* •Si≡C3 center with F added close to the interface of SiO$_{2}$ with (1-100)-oriented 4H-SiC, Δz = 0.4 Å into 4H-SiC from interface 2: r2SCAN (remark: one site in one model; shallow levels aren't counted; a lower structure may be missing) charge state stable throughout the bandgap of 4H-SiC 0.00 e